DFT results

With DFT-r2SCAN, we obtain for Na2CeTeO6 [R-3] a hole effective mass in the ab plane of 7.5 mₑ and a hole effective mass along [001] of 3.5 mₑ.

With DFT-r2SCAN, we obtain for TlCu3S2 [C2/m] a hole effective mass along [010] of 0.26 mₑ, a hole effective mass along [001] of 4.5 mₑ and a hole effective mass perpendicular to the bc plane of 28 mₑ.

Calculations on Tl3U2NpSe6 [C2/m] with r2SCAN+rVV10 yield a hole band mass in a direction inclined at 2° to [100] of 0.60 mₑ, a hole effective mass along [010] of 1.2 mₑ and an effective mass of holes at 2° to the ab-plane normal of 11 mₑ.

With r2SCAN+U+rVV10, we obtain for TlMoHBr6 [C2] an a-axis hole mass m_h,a of 2.5 mₑ, a hole effective mass along [010] of 3.1 mₑ and a m_h* (⊥ ab plane) of 36 mₑ.

Calculations on calcium scandium selenide (CaSc2Se4) [Cmcm] with DFT-r2SCAN yield a hole effective mass along [001] of 0.32 mₑ, a hole effective mass along [010] of 0.93 mₑ and an a-axis hole mass m_h,a of 1.8 mₑ.

Calculations on Y(NH3)5(BH4)3 [P63] with r2SCAN+rVV10 yield a hole effective mass in the ab plane of 1.6 mₑ and a hole effective mass along [001] of 23 mₑ.

With r2SCAN+rVV10, we obtain for C9H9N3O2S2 [P-1] an effective mass of holes at an angle of 10° to [1−11] of 3.5 mₑ, an effective mass of holes at an angle of 20° to [10−1] of 4.8 mₑ and an effective mass of holes at an angle of 8° to [110] of 11 mₑ.

With r2SCAN+rVV10, we obtain for CuTc2O8 [P-1] an effective mass of holes at an angle of 19° to [01−1] of 5.8 mₑ and an effective mass of holes at an angle of 24° to [111] of 40 mₑ.